Relaxed structures from a DFT study of Cr on Mg's site in Mg3CdTe4 (P-43m)

They can include metastable forms and reference structures, such as a clean host or a free molecule. Learned potentials proposed many of the starting structures, and made any amorphous part.

A periodic cell (Cd6CrMg17Te24, charge +1, net moment 3 μB), relaxed in HSE06:
48
Lattice="6.4584 -6.4584 6.4584 6.4584 -6.4584 -6.4584 6.4584 12.9167 0" pbc="T T T"
Cd 6.407 -6.396 -6.385
Te 8.106 1.621 -4.792
Te 11.281 4.838 -4.786
Te 8.146 -4.782 -4.712
Cr 6.459 -3.253 -3.317
Mg 9.727 -0.039 -3.276
Mg 9.651 6.491 -3.273
Mg 9.773 -6.504 -3.183
Mg 12.921 3.206 -3.228
Te 4.849 -4.677 -1.731
Te 8.045 -1.781 -1.749
Te 8.11 4.846 -1.651
Te 11.273 -11.252 -1.608
Te 8.1 -8.089 -1.638
Te 11.36 -4.897 -1.586
Te 14.575 -1.655 -1.639
Te 4.829 1.626 -1.645
Te 11.271 1.6 -1.647
Cd 6.461 -6.413 -0.071
Cd 6.456 -0.053 -0.069
Mg 9.726 -3.296 -0.018
Mg 3.178 -3.164 -0.004
Mg 16.155 -3.232 0.018
Cd 12.917 -0.028 -0.022
Mg 9.689 3.224 -0.024
Mg 16.099 3.206 0.023
Mg 3.296 3.25 0.011
Cd 6.472 6.474 -0.019
Cd 12.977 -6.534 0.08
Te 8.072 -4.816 1.608
Te 4.846 -1.646 1.609
Te 11.26 -1.648 1.608
Te 8.107 1.569 1.569
Te 14.483 1.657 1.643
Te 4.901 4.795 1.645
Te 11.268 4.885 1.568
Te 8.113 8.1 1.619
Te 11.25 -8.141 1.774
Mg 6.461 -3.231 3.236
Mg 12.915 -3.21 3.219
Mg 9.688 -0.013 3.229
Mg 6.518 3.16 3.229
Mg 12.858 3.286 3.224
Mg 9.692 6.466 3.235
Mg 9.605 -6.415 3.279
Te 8.111 -1.67 4.848
Te 11.27 1.638 4.82
Te 14.472 4.887 4.866

A periodic cell (Cd6CrMg17Te24, net moment 4 μB), relaxed in HSE06:
48
Lattice="6.4584 -6.4584 6.4584 6.4584 -6.4584 -6.4584 6.4584 12.9167 0" pbc="T T T"
Te 8.121 -4.713 -4.849
Te 8.108 1.58 -4.815
Te 11.273 4.871 -4.815
Mg 9.679 -6.394 -3.231
Cr 6.465 -3.251 -3.226
Mg 9.683 -0.087 -3.228
Mg 6.503 3.221 -3.236
Mg 12.877 3.237 -3.227
Mg 9.696 6.54 -3.232
Te 8.051 -8.04 -1.67
Te 4.875 1.58 -1.676
Te 17.717 1.646 -1.65
Te 8.124 4.853 -1.652
Te 11.329 -4.863 -1.596
Te 4.795 -4.685 -1.611
Te 8.121 -1.781 -1.618
Te 14.562 -1.659 -1.633
Te 11.258 1.599 -1.648
Mg 3.311 3.227 -0.066
Mg 16.076 3.233 -0.058
Cd 12.911 -12.839 0.026
Cd 12.927 -6.552 0.037
Cd 6.432 -6.389 -0.031
Mg 16.151 -3.235 0.028
Cd 6.485 -0.083 -0.037
Cd 12.917 -0.013 -0.018
Mg 9.686 3.223 -0.017
Cd 6.471 6.462 -0.012
Mg 9.744 -3.285 0.057
Mg 9.625 9.743 0.06
Te 11.267 -8.22 1.628
Te 8.097 1.6 1.594
Te 14.511 1.659 1.621
Te 4.868 4.796 1.625
Te 11.272 4.85 1.596
Te 8.104 -4.857 1.662
Te 4.813 -1.607 1.661
Te 11.31 -1.637 1.652
Te 8.067 8.094 1.661
Mg 9.705 -6.525 3.226
Mg 6.461 -3.231 3.226
Mg 9.699 0.01 3.219
Mg 6.485 3.183 3.229
Mg 12.89 3.264 3.224
Mg 9.681 6.447 3.225
Te 8.123 -1.647 4.804
Te 11.282 1.645 4.827
Te 14.509 4.854 4.85

A periodic cell (Cd6CrMg17Te24, charge -1, net moment 5 μB), relaxed in HSE06:
48
Lattice="6.4584 -6.4584 6.4584 6.4584 -6.4584 -6.4584 6.4584 12.9167 0" pbc="T T T"
Te 8.077 -4.812 -4.818
Te 11.278 -1.64 -4.832
Te 8.092 1.617 -4.841
Te 11.284 4.834 -4.84
Mg 9.66 -6.44 -3.262
Cr 6.47 -3.232 -3.213
Mg 12.907 -3.232 -3.231
Mg 9.666 -0.025 -3.213
Mg 6.465 3.201 -3.23
Mg 12.91 3.246 -3.232
Mg 9.716 6.48 -3.211
Te 11.284 -11.282 -1.631
Te 8.088 -8.089 -1.637
Te 4.832 -4.813 -1.643
Te 11.268 -4.818 -1.647
Te 1.648 -1.646 -1.645
Te 8.097 -1.649 -1.64
Te 14.552 -1.638 -1.635
Te 4.83 1.619 -1.631
Te 11.281 1.633 -1.638
Te 8.102 4.812 -1.644
Mg 9.711 -9.65 0.011
Cd 12.867 -6.486 0
Mg 3.257 -3.249 -0.015
Mg 9.664 -3.219 -0.012
Mg 16.149 -3.235 0.005
Cd 0.051 0.018 0
Cd 6.494 -0.036 -0.023
Cd 12.917 0.003 0.004
Mg 3.209 3.19 0.008
Mg 9.692 3.228 0.01
Cd 6.469 6.443 0.002
Cd 12.887 6.483 -0.025
Te 11.304 -8.113 1.648
Te 8.091 -4.833 1.636
Te 4.825 -1.632 1.636
Te 11.293 -1.644 1.637
Te 8.095 1.635 1.642
Te 14.561 1.634 1.627
Te 11.286 4.82 1.646
Te 8.089 8.094 1.637
Mg 9.716 -6.482 3.198
Mg 6.459 -3.231 3.223
Mg 9.689 -0.011 3.227
Mg 12.93 3.224 3.228
Mg 9.691 6.466 3.233
Te 8.097 -1.635 4.823
Te 11.288 1.626 4.823

A periodic cell (Cd6CrMg17Te24, charge +4), relaxed in HSE06:
48
Lattice="6.4584 -6.4584 6.4584 6.4584 -6.4584 -6.4584 6.4584 12.9167 0" pbc="T T T"
Te 11.321 -1.697 -4.782
Te 8.063 1.65 -4.735
Te 11.319 4.804 -4.733
Te 7.838 -4.629 -4.605
Mg 9.805 0.057 -3.338
Mg 9.577 6.4 -3.338
Cr 6.456 -3.227 -3.211
Mg 12.95 3.121 -3.227
Mg 9.776 -6.547 -3.133
Te 5.061 -4.632 -1.816
Te 7.857 -1.825 -1.817
Te 11.31 -4.829 -1.663
Te 14.574 4.789 -1.652
Te 14.597 -1.644 -1.601
Te 11.293 1.589 -1.623
Te 4.807 1.667 -1.65
Te 8.09 4.86 -1.629
Cd 13.131 -6.303 -0.126
Mg 16.088 3.1 -0.05
Mg 9.688 3.224 -0.072
Mg 9.801 -3.306 0.044
Mg 16.151 -3.234 0.042
Cd 12.959 -0.013 -0.016
Mg 3.298 3.355 -0.049
Cd 6.429 6.457 -0.016
Mg 9.575 9.763 0.045
Cd 6.322 0.157 0.118
Cd 13.057 6.289 0.12
Te 8.111 -4.819 1.59
Te 4.811 -1.65 1.597
Te 11.262 -1.597 1.592
Te 8.156 1.603 1.591
Te 11.22 4.849 1.589
Te 8.115 8.051 1.593
Te 14.521 1.692 1.672
Te 11.531 -8.284 1.846
Mg 6.463 -3.236 3.193
Mg 12.887 -3.128 3.227
Mg 9.71 0.001 3.239
Mg 6.577 3.213 3.227
Mg 12.795 3.229 3.22
Mg 9.668 6.452 3.237
Mg 9.606 -6.376 3.327
Te 4.85 -4.799 4.804
Te 8.074 -1.67 4.804
Te 14.525 4.814 4.784
Te 11.245 1.63 4.861
Cd 12.711 6.285 6.324

A periodic cell (Cd6CrMg17Te24, charge +4), relaxed in HSE06:
48
Lattice="6.4584 -6.4584 6.4584 6.4584 -6.4584 -6.4584 6.4584 12.9167 0" pbc="T T T"
Te 11.326 -1.631 -4.798
Te 7.983 -4.742 -4.708
Te 8.095 1.658 -4.748
Te 11.331 4.727 -4.728
Mg 9.638 -0.098 -3.258
Mg 9.708 6.49 -3.335
Mg 9.712 -6.466 -3.16
Cr 6.443 -3.236 -3.235
Mg 13.062 3.15 -3.178
Te 4.961 -4.751 -1.725
Te 7.911 -1.749 -1.694
Te 8.099 4.911 -1.714
Te 8.163 -8.115 -1.578
Te 11.322 -4.85 -1.602
Te 14.607 -1.68 -1.644
Te 11.2 1.59 -1.63
Te 4.782 1.715 -1.64
Te 8.067 11.264 -1.614
Mg 9.751 -9.748 0.025
Cd 6.541 -6.505 0.022
Cd 13.049 -6.413 -0.023
Mg 9.653 -3.334 -0.031
Mg 16.187 -3.276 0.022
Mg 3.232 -3.199 -0.017
Cd 13.047 -0.074 -0.013
Cd 19.319 -0.056 -0.003
Cd 6.316 0.057 0.009
Mg 3.214 3.334 0.013
Mg 9.62 3.299 -0.033
Cd 6.444 6.478 -0.03
Te 11.176 -1.578 1.505
Te 8.069 1.618 1.55
Te 4.789 -1.629 1.647
Te 14.511 1.672 1.608
Te 11.266 4.852 1.571
Te 8.16 8.042 1.598
Te 8.098 -4.848 1.661
Te 11.417 -8.143 1.754
Mg 6.453 -3.231 3.237
Mg 12.882 -3.134 3.186
Mg 9.639 0.034 3.203
Mg 6.499 3.195 3.227
Mg 12.852 3.251 3.2
Mg 9.735 6.449 3.243
Mg 9.659 -6.447 3.302
Te 4.856 -4.844 4.849
Te 8.091 -1.632 4.8
Te 11.268 1.614 4.793

A periodic cell (Cd6CrMg17Te24, charge +4, net moment 4 μB), relaxed in HSE06 with forces of up to 0.12 eV/Å left:
48
Lattice="6.4584 -6.4584 6.4584 6.4584 -6.4584 -6.4584 6.4584 12.9167 0" pbc="T T T"
Te 8.071 1.67 -4.753
Te 11.29 4.779 -4.756
Te 7.967 -4.752 -4.718
Mg 9.672 -0.062 -3.299
Mg 9.7 6.505 -3.296
Mg 9.704 -6.471 -3.172
Cr 6.455 -3.227 -3.234
Mg 12.981 3.155 -3.226
Te 4.978 -4.742 -1.714
Te 7.946 -1.73 -1.709
Te 11.253 1.569 -1.67
Te 8.122 4.893 -1.66
Te 8.148 -8.145 -1.612
Te 11.321 -4.852 -1.612
Te 14.572 -1.642 -1.646
Te 4.777 1.689 -1.609
Mg 9.693 3.229 -0.053
Cd 6.572 -6.524 0.017
Cd 13.029 -6.423 -0.02
Mg 9.687 -3.306 -0.026
Mg 3.238 -3.162 -0.039
Mg 16.139 -3.238 0.036
Cd 19.276 -0.052 -0.02
Cd 12.972 -0.042 -0.017
Cd 6.36 0.05 0.016
Mg 16.176 3.146 0.025
Mg 3.206 3.304 0.029
Cd 6.424 6.472 -0.033
Te 4.8 -1.626 1.645
Te 11.218 -1.601 1.573
Te 8.109 1.601 1.562
Te 14.492 1.653 1.64
Te 11.271 4.848 1.565
Te 8.162 8.072 1.571
Te 11.403 -8.165 1.735
Te 8.117 -4.843 1.654
Te 4.889 4.813 1.653
Mg 6.461 -3.232 3.231
Mg 12.874 -3.155 3.239
Mg 9.668 0.008 3.235
Mg 6.521 3.176 3.22
Mg 12.857 3.262 3.22
Mg 9.72 6.439 3.224
Mg 9.677 -6.452 3.297
Te 8.092 -1.636 4.821
Te 11.256 1.653 4.832
Te 14.512 4.837 4.84
Te 11.289 8.082 4.822

A periodic cell (Cd6CrMg17Te24, charge +1, net moment 3 μB), relaxed in DD-RSH-CAM:
48
Lattice="6.4584 -6.4584 6.4584 6.4584 -6.4584 -6.4584 6.4584 12.9167 0" pbc="T T T"
Cd 6.428 -6.422 -6.4
Te 8.178 -4.834 -4.776
Te 11.341 -1.659 -4.801
Te 8.122 1.624 -4.782
Te 11.274 4.827 -4.794
Cr 6.504 -3.251 -3.323
Mg 9.633 6.465 -3.284
Mg 9.768 -6.511 -3.201
Mg 9.729 -0.035 -3.243
Mg 12.914 3.21 -3.232
Te 4.781 -4.716 -1.705
Te 8.079 -1.735 -1.719
Te 11.272 -11.259 -1.608
Te 8.1 -8.09 -1.645
Te 11.332 -4.885 -1.589
Te 14.577 -1.651 -1.642
Te 4.842 1.633 -1.644
Te 11.279 1.621 -1.645
Te 8.105 4.836 -1.648
Cd 6.484 -0.039 -0.056
Cd 6.482 -6.43 -0.046
Mg 9.718 -3.263 -0.019
Mg 16.154 -3.233 0.01
Mg 3.168 -3.137 0.014
Cd 12.907 -0.032 -0.023
Mg 3.302 3.239 0.015
Mg 9.684 3.219 -0.024
Mg 16.079 3.183 0.007
Cd 6.465 6.471 -0.012
Cd 13.003 -6.499 0.055
Te 8.082 -4.803 1.612
Te 4.86 -1.65 1.619
Te 11.265 -1.655 1.623
Te 8.112 1.593 1.599
Te 14.484 1.646 1.642
Te 11.257 4.881 1.575
Te 8.114 8.111 1.623
Te 11.197 -8.117 1.725
Mg 6.458 -3.234 3.244
Mg 12.919 -3.215 3.218
Mg 9.689 -0.016 3.229
Mg 6.512 3.175 3.235
Mg 12.856 3.27 3.214
Mg 9.686 6.476 3.237
Mg 9.603 -6.397 3.3
Te 8.117 -1.679 4.849
Te 11.267 1.64 4.814
Te 14.48 4.861 4.833

A periodic cell (Cd6CrMg17Te24, net moment 4 μB), relaxed in DD-RSH-CAM:
48
Lattice="6.4584 -6.4584 6.4584 6.4584 -6.4584 -6.4584 6.4584 12.9167 0" pbc="T T T"
Te 8.151 -4.755 -4.874
Te 8.118 1.587 -4.813
Te 11.263 4.867 -4.813
Mg 9.687 -6.408 -3.23
Cr 6.461 -3.245 -3.228
Mg 9.698 -0.07 -3.229
Mg 6.506 3.216 -3.236
Mg 12.872 3.24 -3.229
Mg 9.68 6.523 -3.229
Te 8.05 -8.046 -1.675
Te 4.876 1.585 -1.677
Te 17.71 1.647 -1.658
Te 8.117 4.839 -1.651
Te 11.323 -4.853 -1.607
Te 4.757 -4.733 -1.587
Te 8.16 -1.735 -1.594
Te 14.562 -1.661 -1.634
Te 11.261 1.611 -1.648
Mg 3.315 3.228 -0.07
Mg 16.07 3.23 -0.065
Cd 12.906 -12.856 0.014
Cd 12.936 -6.533 0.021
Cd 6.43 -6.406 -0.017
Mg 16.151 -3.234 0.026
Cd 6.49 -0.064 -0.022
Cd 12.915 -0.014 -0.017
Mg 9.687 3.225 -0.017
Cd 6.469 6.461 -0.013
Mg 9.753 -3.285 0.065
Mg 9.621 9.74 0.066
Te 11.236 -8.172 1.594
Te 8.106 1.615 1.607
Te 14.517 1.658 1.623
Te 4.864 4.794 1.626
Te 11.267 4.836 1.609
Te 8.104 -4.849 1.662
Te 4.816 -1.616 1.662
Te 11.313 -1.642 1.663
Te 8.064 8.097 1.667
Mg 9.697 -6.511 3.228
Mg 6.461 -3.232 3.227
Mg 9.703 0.011 3.22
Mg 6.483 3.19 3.229
Mg 12.893 3.258 3.225
Mg 9.676 6.444 3.223
Te 8.129 -1.651 4.798
Te 11.279 1.649 4.826
Te 14.516 4.844 4.842

A periodic cell (Cd6CrMg17Te24, charge -1, net moment 5 μB), relaxed in DD-RSH-CAM:
48
Lattice="6.4584 -6.4584 6.4584 6.4584 -6.4584 -6.4584 6.4584 12.9167 0" pbc="T T T"
Te 8.114 -4.834 -4.841
Te 11.275 -1.636 -4.831
Te 8.1 1.623 -4.838
Te 11.277 4.827 -4.837
Mg 9.671 -6.447 -3.262
Cr 6.464 -3.232 -3.218
Mg 12.904 -3.227 -3.232
Mg 9.675 -0.014 -3.21
Mg 6.468 3.202 -3.232
Mg 12.91 3.247 -3.233
Mg 9.706 6.467 -3.21
Te 8.109 11.262 -1.65
Te 11.271 -4.813 -1.648
Te 8.131 -1.624 -1.62
Te 14.554 -1.641 -1.639
Te 4.833 1.627 -1.642
Te 11.284 1.645 -1.64
Te 17.735 1.633 -1.635
Te 8.097 4.803 -1.643
Te 14.548 4.824 -1.645
Te 11.252 8.076 -1.62
Mg 9.701 -9.654 0.004
Cd 12.872 -6.481 -0.001
Mg 9.674 -3.214 -0.005
Mg 16.148 -3.234 0.003
Cd 0.049 0.012 -0.001
Cd 6.492 -0.028 -0.019
Cd 12.915 0.001 0.001
Mg 3.219 3.193 0.001
Mg 9.691 3.226 0.008
Cd 6.469 6.444 0
Cd 12.889 6.476 -0.019
Mg 9.706 9.665 -0.007
Te 11.265 -8.089 1.621
Te 8.093 -4.823 1.639
Te 4.827 -1.642 1.639
Te 11.295 -1.645 1.648
Te 8.098 1.645 1.65
Te 14.563 1.631 1.629
Te 8.085 8.095 1.647
Te 11.28 4.809 1.651
Mg 9.708 -6.475 3.198
Mg 6.459 -3.232 3.227
Mg 9.689 -0.008 3.227
Mg 12.931 3.219 3.227
Mg 9.69 6.463 3.23
Te 8.102 -1.638 4.819
Te 11.286 1.63 4.821

A periodic cell (Cd6CrMg17Te24, charge +4), relaxed in DD-RSH-CAM:
48
Lattice="6.4584 -6.4584 6.4584 6.4584 -6.4584 -6.4584 6.4584 12.9167 0" pbc="T T T"
Cd 12.862 6.402 -6.43
Te 11.3 -1.626 -4.826
Te 8.046 1.701 -4.775
Te 11.323 4.74 -4.775
Te 7.926 -4.713 -4.607
Mg 9.679 0.012 -3.314
Mg 9.729 6.437 -3.3
Mg 9.694 -6.499 -3.171
Cr 6.448 -3.177 -3.21
Mg 13.028 3.134 -3.227
Te 5.035 -4.734 -1.8
Te 7.908 -1.722 -1.776
Te 14.588 -1.615 -1.691
Te 11.261 1.594 -1.684
Te 8.105 4.878 -1.69
Te 11.302 -4.84 -1.631
Te 4.754 1.714 -1.59
Te 14.631 4.737 -1.584
Te 8.078 11.279 -1.597
Mg 3.3 -3.204 -0.071
Cd 6.58 -6.536 0.012
Cd 13.02 -6.404 -0.03
Mg 9.662 -3.302 -0.049
Mg 16.143 -3.24 0.006
Cd 12.958 -0.022 -0.015
Cd 6.312 0.064 0.047
Mg 9.681 3.227 -0.04
Cd 6.448 6.484 -0.022
Mg 16.209 3.121 0.06
Mg 3.156 3.289 0.081
Te 11.194 -1.61 1.536
Te 8.182 8.068 1.547
Te 8.107 -4.828 1.641
Te 8.099 1.618 1.578
Te 11.276 4.84 1.573
Te 4.796 -1.654 1.661
Te 14.53 1.623 1.661
Te 11.425 -8.184 1.823
Mg 6.455 -3.241 3.24
Mg 12.83 -3.142 3.227
Mg 9.632 -0.041 3.223
Mg 6.489 3.209 3.21
Mg 12.898 3.254 3.219
Mg 9.761 6.48 3.231
Mg 9.648 -6.421 3.309
Te 8.069 -1.664 4.834
Te 11.229 1.626 4.764
Te 4.874 -4.831 4.854

A periodic cell (Cd6CrMg17Te24, charge +4), relaxed in DD-RSH-CAM:
48
Lattice="6.4584 -6.4584 6.4584 6.4584 -6.4584 -6.4584 6.4584 12.9167 0" pbc="T T T"
Cd 12.877 6.388 -6.447
Te 11.301 -1.638 -4.806
Te 8.087 1.676 -4.756
Te 8.043 -4.77 -4.725
Te 11.316 4.715 -4.711
Mg 9.642 -0.072 -3.277
Mg 9.7 6.474 -3.295
Mg 9.718 -6.493 -3.209
Cr 6.439 -3.222 -3.236
Mg 13.073 3.144 -3.197
Te 4.908 -4.817 -1.679
Te 14.609 -1.672 -1.656
Te 4.775 1.722 -1.662
Te 8.086 4.886 -1.701
Te 11.321 -11.307 -1.591
Te 8.168 -8.127 -1.606
Te 11.297 -4.848 -1.635
Te 7.999 -1.648 -1.618
Te 11.195 1.631 -1.649
Te 8.089 11.261 -1.611
Mg 9.745 -9.739 0.02
Cd 6.566 -6.533 0.031
Cd 13.044 -6.395 -0.041
Mg 9.672 -3.316 -0.034
Mg 16.168 -3.266 0.016
Mg 3.241 -3.238 -0.026
Cd 13.06 -0.069 0.006
Cd 6.29 0.078 0.014
Mg 3.201 3.292 0.002
Mg 9.617 3.3 -0.014
Cd 6.441 6.479 -0.028
Te 11.186 -1.564 1.51
Te 8.094 -4.825 1.642
Te 4.804 -1.664 1.637
Te 8.073 1.625 1.571
Te 14.537 1.675 1.629
Te 11.274 4.83 1.591
Te 8.167 8.028 1.614
Te 11.33 -8.069 1.686
Mg 6.455 -3.243 3.241
Mg 12.867 -3.131 3.182
Mg 9.633 0.013 3.212
Mg 6.486 3.211 3.224
Mg 12.874 3.24 3.225
Mg 9.645 -6.433 3.279
Mg 9.755 6.447 3.252
Te 8.085 -1.643 4.805
Te 11.25 1.619 4.795

A periodic cell (Cd6CrMg17Te24, charge +4, net moment 2 μB), relaxed in DD-RSH-CAM:
48
Lattice="6.4584 -6.4584 6.4584 6.4584 -6.4584 -6.4584 6.4584 12.9167 0" pbc="T T T"
Te 8.1 -4.832 -4.803
Te 11.329 -1.654 -4.77
Te 8.122 1.702 -4.707
Te 11.272 4.777 -4.732
Cr 6.446 -3.216 -3.325
Mg 9.627 -0.128 -3.259
Mg 9.707 6.51 -3.257
Mg 9.729 -6.521 -3.181
Mg 12.944 3.176 -3.214
Te 4.96 -4.769 -1.746
Te 7.973 -1.726 -1.675
Te 14.561 -1.681 -1.665
Te 11.172 1.588 -1.657
Te 4.81 1.706 -1.652
Te 11.286 -4.878 -1.591
Te 14.574 4.764 -1.647
Te 8.151 4.905 -1.613
Mg 3.286 -3.188 -0.136
Cd 6.309 6.384 -0.111
Cd 6.54 -6.501 0.007
Cd 13.08 -6.392 0.001
Mg 9.685 -3.284 -0.008
Mg 16.142 -3.215 0.042
Cd 19.268 -0.069 0.005
Cd 6.325 0.034 0.017
Mg 9.635 3.228 0.046
Mg 16.157 3.167 -0.006
Mg 3.255 3.296 0.007
Cd 13.074 -0.09 0.053
Te 11.266 -8.019 1.616
Te 8.081 -4.809 1.618
Te 4.791 -1.694 1.634
Te 11.206 -1.556 1.56
Te 8.065 1.581 1.601
Te 14.537 1.674 1.645
Te 11.304 4.806 1.568
Te 8.239 8.108 1.632
Mg 12.89 -3.117 3.239
Mg 6.473 3.145 3.242
Mg 12.906 3.274 3.226
Mg 9.768 6.345 3.245
Mg 9.641 -6.379 3.284
Mg 6.469 -3.233 3.253
Mg 9.674 0.045 3.256
Te 8.084 -8.05 4.831
Te 8.117 -1.633 4.824
Te 11.273 1.711 4.836
Te 11.273 8.073 4.813

A periodic cell (Cd6CrMg17Te24, charge +2, net moment 2 μB), relaxed in HSE06:
48
Lattice="6.4584 -6.4584 6.4584 6.4584 -6.4584 -6.4584 6.4584 12.9167 0" pbc="T T T"
Te 11.315 -1.661 -4.813
Te 8.087 1.646 -4.79
Te 11.294 4.807 -4.787
Te 7.961 -4.739 -4.722
Mg 9.721 -0.006 -3.29
Mg 9.666 6.46 -3.286
Mg 9.687 -6.475 -3.182
Cr 6.455 -3.211 -3.208
Mg 12.934 3.176 -3.231
Te 4.945 -4.749 -1.713
Te 7.992 -1.708 -1.704
Te 11.3 -4.859 -1.627
Te 14.57 -1.648 -1.636
Te 11.278 1.595 -1.643
Te 4.797 1.662 -1.619
Te 14.575 4.789 -1.623
Te 8.109 4.852 -1.646
Cd 6.539 -6.519 0.031
Cd 13.032 -6.424 -0.033
Mg 9.717 -3.285 0.002
Mg 3.211 -3.189 -0.003
Mg 16.151 -3.233 0.006
Cd 6.382 0.048 0.032
Cd 12.935 -0.019 -0.019
Cd 19.272 -0.044 -0.027
Mg 9.69 3.223 -0.043
Mg 16.151 3.161 0.015
Mg 3.223 3.286 0.021
Cd 6.451 6.462 -0.019
Te 8.111 -4.84 1.632
Te 4.802 -1.624 1.634
Te 11.265 -1.636 1.597
Te 8.114 1.606 1.596
Te 14.523 1.651 1.645
Te 11.265 4.845 1.592
Te 8.117 8.084 1.596
Te 11.4 -8.166 1.715
Mg 6.458 -3.231 3.219
Mg 12.904 -3.187 3.23
Mg 9.707 -0.002 3.219
Mg 6.502 3.202 3.229
Mg 12.875 3.249 3.226
Mg 9.677 6.452 3.219
Mg 9.685 -6.449 3.277
Te 8.078 -8.07 4.834
Te 4.827 -4.818 4.811
Te 8.098 -1.65 4.806
Te 11.274 1.637 4.825

A periodic cell (Cd6CrMg17Te24, charge +2, net moment 2 μB), relaxed in DD-RSH-CAM:
48
Lattice="6.4584 -6.4584 6.4584 6.4584 -6.4584 -6.4584 6.4584 12.9167 0" pbc="T T T"
Te 8.021 -4.775 -4.753
Te 11.31 -1.666 -4.816
Te 8.094 1.651 -4.781
Te 11.289 4.806 -4.78
Mg 9.74 0.006 -3.294
Mg 9.649 6.449 -3.283
Mg 9.694 -6.486 -3.204
Cr 6.46 -3.22 -3.218
Mg 12.934 3.177 -3.231
Te 4.873 -4.796 -1.663
Te 11.29 -4.86 -1.637
Te 14.575 -1.655 -1.642
Te 8.066 -1.645 -1.641
Te 11.28 1.604 -1.646
Te 4.796 1.671 -1.636
Te 8.103 4.842 -1.649
Te 14.58 4.787 -1.638
Mg 9.69 3.225 -0.054
Cd 6.554 -6.529 0.037
Cd 13.043 -6.417 -0.04
Mg 9.733 -3.289 0.016
Mg 3.197 -3.193 0.009
Mg 16.152 -3.233 0.008
Cd 12.934 -0.019 -0.018
Cd 19.277 -0.05 -0.031
Cd 6.357 0.062 0.041
Mg 16.138 3.163 0.007
Mg 3.23 3.268 0.017
Cd 6.454 6.463 -0.017
Te 8.107 -4.826 1.634
Te 4.807 -1.642 1.637
Te 11.266 -1.637 1.606
Te 8.123 1.613 1.598
Te 14.526 1.651 1.646
Te 11.256 4.836 1.597
Te 8.112 8.089 1.61
Te 11.327 -8.12 1.676
Mg 6.458 -3.231 3.222
Mg 12.902 -3.187 3.229
Mg 9.708 -0.003 3.221
Mg 6.498 3.204 3.228
Mg 12.88 3.247 3.228
Mg 9.673 6.456 3.218
Mg 9.675 -6.435 3.273
Te 8.087 -8.076 4.824
Te 4.821 -4.815 4.81
Te 8.109 -1.659 4.804
Te 11.269 1.643 4.819
